compound & theory & work of interfacial separation [J m⁻²] & minimum atom–atom distance between film and substrate [Å] & ΔΦ (ScAl3 relative to CaTi2O4) [eV] \\
\hline
cubic ScAl3(110)/orthorhombic CaTi2O4(010) interface, fit 3 & r2SCAN+rVV10 & 2.02 & 1.79 & 0.187 \\